Computed values

InGaAl4P6 [P3m1], neutral P vacancy (site 6 of 6), 36-atom cell
functional: HSE06 hybrid DFT
remark: doubtful
net μ_spin per cell: 1 μ_B

AsCsCu [C2/m, monoclinic], (010)-oriented surface, thickness t = 4.1 Å
functional: r2SCAN+SOC
electron affinity: 2.69 eV

S2Se8Sn5 [C2/m, monoclinic]
functional: r2SCAN+D3(BJ)
mean atomic volume: 25.7 Å3/atom

GaMgPd2Sr [I-4m2, tetragonal], Pd_Ga⁰, supercell of 25 atoms
functional: OFR2
electronic DOS in a window of about ±0.4 eV centered on the Fermi energy: 0.430 states/eV per atom